crystal  case  functional  remark  E(1+/0) - E_VBM [eV]  E_CBM - E(1+/0) [eV]
rhombohedral perovskite lanthanum aluminate  point defect N_O, total spin moment of 2 μB in the +1 charge state and 1 μB in the 0 charge state  HISS  one charge is never the lowest (negative U); the spin is unsure; this method missed its lab check  1.78  4.38